r²SCAN+rVV10 gives C14H14N4O7 (P21) a hole eff. mass (b direction) of 1.8 m0 and a hole effective mass along [100] of 3.9 m0.

r²SCAN+rVV10 gives CsCeAuTe3 (#63) a hole effective mass along [100] of 0.46 m0 and a c-axis hole effective mass of 2.1 m0.

r²SCAN+rVV10 predicts that C14H12Br2N2Pb (#15) has a hole effective mass m_h* normal to the (001) plane of 2.5 m0, a hole eff. mass (b direction) of 2.6 m0 and a hole effective mass along [100] of 4.6 m0.

r2SCAN gives Cs4Np3Si4O17 (#12) a m_h* (9° from c) of 13 m0 and a hole mass 9° off the bc-plane normal of 45 m0.

r2SCAN predicts that Cs2NbF6 (C2/m) has a hole eff. mass (b direction) of 12 m0.

r2SCAN predicts that NaMg4(AsO4)3 (I-42d) has a basal-plane hole effective mass of 7.6 m0.

r²SCAN+rVV10 predicts that SrCaMgBi2 (#36) has a c-axis hole effective mass of 0.094 m0, a hole eff. mass (b direction) of 0.54 m0 and a hole effective mass along [100] of 0.66 m0.

r²SCAN+rVV10 gives C6H5ClIN (#19) a hole effective mass along [100] of 1.9 m0.

r²SCAN+rVV10 predicts that RbAgZrBr6 (P-31c) has a basal-plane hole effective mass of 7.0 m0.

r²SCAN+rVV10 predicts that RbLiUTe3 (#63) has a hole effective mass along [100] of 1.2 m0, a c-axis hole effective mass of 1.7 m0 and a hole eff. mass (b direction) of 4.9 m0.

r²SCAN+rVV10 gives HgTl2Te (#166) a basal-plane hole effective mass of 0.15 m0 and a c-axis hole effective mass of 0.60 m0.

r²SCAN+rVV10 gives DyPoBr (Pmmn) a hole effective mass along [100] of 0.19 m0, a hole eff. mass (b direction) of 0.48 m0 and a c-axis hole effective mass of 7.7 m0.

r²SCAN+rVV10 gives Ba5In2As6 (#55) a c-axis hole effective mass of 0.27 m0, a hole eff. mass (b direction) of 1.0 m0 and a hole effective mass along [100] of 15 m0.

r²SCAN+rVV10 gives RbAu2PS4 (#23) a hole eff. mass (b direction) of 0.41 m0, a c-axis hole effective mass of 0.54 m0 and a hole effective mass along [100] of 1.8 m0.

r2SCAN gives LiSr2CuN2 (#136) a basal-plane hole effective mass of 2.5 m0 and a c-axis hole effective mass of 1.1 m0.

r2SCAN predicts that NaY2BiO6 (R3) has a basal-plane hole effective mass of 16 m0 and a c-axis hole effective mass of 15 m0.

r²SCAN+rVV10 gives KTlCl4 (#88) a basal-plane hole effective mass of 4.4 m0 and a c-axis hole effective mass of 33 m0.

r²SCAN+rVV10 predicts that CsNaAsH (#156) has a basal-plane hole effective mass of 1.5 m0 and a c-axis hole effective mass of 5.4 m0.

r2SCAN predicts that Li2Ca3MgSi2N6 (#12) has a hole eff. mass (b direction) of 0.94 m0, a hole effective mass at 29° from [101] of 1.8 m0 and a hole effective mass at 8° from [10−1] of 9.2 m0.

r²SCAN+rVV10 gives KCdCl2F (#11) a hole eff. mass (b direction) of 3.0 m0 and a m_h* (2° from c) of 14 m0.

r2SCAN predicts that Ba3Ti4Nb4O21 (C2/c) has a hole eff. mass (b direction) of 3.1 m0, a hole effective mass along [100] of 3.2 m0 and a c-axis hole effective mass of 20 m0.

r²SCAN+U gives Ba3La7Cr7Ti3O30 (#1) a hole effective mass m_h* at 2° from [100] of 6.1 m0, a hole eff. mass (b direction) of 10 m0 and a hole effective mass m_h* normal to the (001) plane of 43 m0.

r²SCAN+U gives Li2CoSiO4 (Pmn21) a hole effective mass along [100] of 8.5 m0 and a c-axis hole effective mass of 14 m0.

r2SCAN predicts that Fr2AmTe3O12 (#166) has a basal-plane hole effective mass of 17 m0 and a c-axis hole effective mass of 9.5 m0.

r²SCAN+U predicts that ZnMnIrO6 (#163) has a basal-plane hole effective mass of 3.2 m0 and a c-axis hole effective mass of 5.4 m0.

r2SCAN gives CsMn(SCN)3 (#14) a hole effective mass m_h* at 12° from the (001) normal of 45 m0.

r2SCAN gives Na2Cu4S3 (#12) a hole eff. mass (b direction) of 0.19 m0, a m_h* (6° from c) of 2.0 m0 and a hole mass 6° off the bc-plane normal of 4.8 m0.

r²SCAN+U predicts that Mn4OF6 (#186) has a basal-plane hole effective mass of 10 m0 and a c-axis hole effective mass of 5.6 m0.

r²SCAN+rVV10 gives KScPuBr6 (#163) a basal-plane hole effective mass of 18 m0.

r²SCAN+rVV10 gives SrAuScTe3 (#63) a hole effective mass along [100] of 0.15 m0, a c-axis hole effective mass of 0.69 m0 and a hole eff. mass (b direction) of 1.6 m0.

r2SCAN predicts that CuNbO3 (#2) has a hole effective mass at 16° from [01−1] of 0.97 m0, a hole effective mass at 14° from [011] of 3.8 m0 and a hole mass 15° off the bc-plane normal of 7.4 m0.

r²SCAN+rVV10 predicts that GeO (#87) has a basal-plane hole effective mass of 0.99 m0 and a c-axis hole effective mass of 1.1 m0.